At the optB88-vdW level, TiCoGe [P31m] shows a density of states within about 0.4 eV of the Fermi energy of 0.799 states/eV per atom, a spin polarisation of the electronic states near the Fermi level of 1.89 % and a largest atomic spin magnetic moment of 0.088 μB.
At the TASK level, the (100) surface plane of Rh$_{3}$Pd [I4/mmm] (thickness t = 7.6 Å) shows a density of states within about 0.2 eV of the Fermi energy of 1.717 states/eV per atom.
According to HSE06 hybrid DFT, an aluminum substitutional on titanium in L12 TiRh$_{3}$ (1/8 substitution) (remark: doubtful: it includes the strain energy of another functional's geometry) has a substitutional energy of 0.63 eV.
According to HSE06 hybrid DFT, the (11-20) surface plane of TiPd$_{4}$Al$_{3}$ [R-3m] (thickness t = 6.5 Å) has a density of states within about 0.2 eV of the Fermi energy of 0.392 states/eV per atom.